Calculated properties

With HSE06 on r²SCAN+rVV10 geometries, we obtain for tetragonal (P42/nmc) ZrO2 with La on 6.25% of the cation sites and compensating vacancies on 1.56% of the O sites (clamped to the polar phase's (111) plane at -2% biaxial strain, in its own lowest orientation, one quasi-random Zr30La2O63 cell) (remark: the same calculation in r2SCAN+rVV10 missed its lab check) a ΔE relative to the polar Pca2_1 film of -19.1 meV per formula unit.
With LAK on r²SCAN geometries, we obtain for an O atom (of a hydroxyl; neighbours Ga at 1.90 Å (which has 4 O), In at 2.25 Å (6 O); H at 0.979 Å; 0.98 Å from the defect) at interstitial H (charge -1; as a hydroxyl; nearest metals Ga at 2.5 Å, In at 2.6 Å, In at 2.6 Å, Ga at 2.6 Å and In at 3.1 Å) in a-In–Ga–Zn–O with cation ratio In:Ga:Zn = 3:1:1 (remark: such values missed their lab check; a learned potential made the glass; metals trap two of the electrons, and in HSE06 such forms are almost never as stable as charge +1) a ¹⁷O NMR quadrupolar coupling parameter C_Q of -6.25 MHz and an EFG tensor asymmetry of 0.45.
Calculations on a Si–Al defect pair (Si_Ge–Al_Ge) in alpha-quartz germania (space group P3_121, #152) (charge -1, C1 symmetry, local vibrational mode: the 4th highest of 11, shared by the defect's Al and Si, in a phonon gap) with r²SCAN (remark: its lab check passed, but had no case like this) yield a harmonic frequency of 713 cm-1, a harmonic frequency with the defect's ²⁸Si replaced by ³⁰Si of 707 cm-1 and a harmonic wavenumber after ¹⁶O → ¹⁸O isotopic substitution of one oxygen atom 1.59 Å from the defect's silicon of 704 cm-1.
Calculations on the reaction Cu(P(CH3)3)(Cp)* → Cu(cyclo[CCHCHCHCH])(P(CH3)3)* + H* on Al-terminated θ-CuAl2(001) precovered with 3.3 (Cp) per nm² (1.83 nm² cell) with harmonic transition-state theory on RPBE//rev-vdW-DF2 (remark: the surface itself rearranges; the layer rearranges into a higher form than its reference, and a lower one may exist; the search may have missed a lower arrangement of the layer; may be too fast, as any rise to the separated fragments isn't counted; the reactant is unbound in this method, so this means little) yield a decadic logarithm of the forward rate coefficient in s⁻¹ at 200 °C of -11.6, a decadic logarithm of the forward rate coefficient in s⁻¹ at 300 °C of -7.6 and a decadic logarithm of the forward rate coefficient in s⁻¹ at 400 °C of -4.8.
With TASK on r²SCAN geometries, we obtain for heavily silicon-doped AlP (F-43m, 1.5×10²¹ dopant atoms/cm³ on 6.25% of the aluminum sites) (periodic array of neutral dopants, at the undoped r2SCAN lattice, no spin-orbit coupling) (remark: not checked against measurements) a ΔE_VBM (doped minus undoped, host cores aligned) of -0.057 eV, a band-unfolding weight of the VBM state of 98 %, a Si-projected weight of the valence-band edge of 0.7 %, a ΔE_C on doping (host-core aligned) of -0.161 eV, a CBM spectral weight of 98 % and a Si contribution to the conduction band minimum of 6.8 %.
Calculations on the gas-phase formation of Ru(NH2)3F2 and HF from Ru(NH2)2F3 and NH3 by protonolysis with ωB97M-V//ωB97X-D3(BJ) (remark: this method missed its lab check on transition metals' reaction enthalpies) yield an enthalpy change from reactants to products at 298 K of -1.2 kJ mol⁻¹, a reaction Gibbs free energy (T = 100 °C, p = 1 bar) of -2.9 kJ mol⁻¹, a reaction Gibbs free energy (T = 200 °C, p = 1 bar) of -3.4 kJ mol⁻¹, a reaction Gibbs free energy (T = 300 °C, p = 1 bar) of -4.1 kJ mol⁻¹ and a reaction Gibbs free energy (T = 400 °C, p = 1 bar) of -5.0 kJ mol⁻¹.
Calculations on the gas-phase dissociative electron attachment e⁻ + YEt2(OH) → YEt2 + OH⁻ with B2GP-PLYP-D3(BJ)//ωB97X-D3(BJ) (remark: not checked against measurements) yield a thermochemical threshold at 0 K of 3.83 eV.
With BEEF-vdW on rev-vdW-DF2 geometries, we obtain for an ordered monolayer of the thiol C12H23F3S (R-SH → RS* + ½ H2, R = 12,12,12-trifluorododecyl) on bare Al(111) (4.84 molecules per nm², 1 per cell) (remark: this kind of calculation missed its lab check; such changes were mostly too negative; a thicker slab binds a little more weakly) a WF shift vs. uncoated substrate of 0.70 eV.